Simulation summary

(010) TiW3 surface [Cmmm], thickness t = 9.0 Å by DFT (PBEsol) -> work function 4.8 eV